Calculated properties

N_O defect in melt-quenched amorphous InGaZnO₄ (quench rate: 3 K/ps), at an O site originally bonded to Ga at 1.85 Å, Zn at 1.97 Å, Zn at 2.14 Å, In at 2.21 Å
functional: DFT (r2SCAN)
remark: a learned potential made the glass; not checked against measurements, and a related check on crystals missed; the RPA puts such levels lower in energy; one site in one model; includes a lasting rearrangement of the glass
transition level below conduction band (+1/-1): 0.88 eV